Simulation summary

compound & space group & method & formation energy [eV per atom] & lab value \\
\hline
titanium dichloride & P-3m1, No. 164 & rev-vdW-DF2 & -1.62 & formation enthalpy -513.8 kJ/mol, or -1.775 eV/atom (298 K) \\